{"compound": "ScGe2SbS5", "space_group": "P3m1", "method": "MACE-MPA-0 (machine-learned potential)", "remark": "doubtful: it includes the strain energy of another functional's geometry", "formation energy from the elements [eV atom⁻¹]": -0.65}
{"compound": "Co2Ni3Si10", "space_group": "I4/mmm", "method": "optB88-vdW", "electronic DOS in a window of about ±0.4 eV centered on the Fermi energy [states/eV per atom]": 0.215}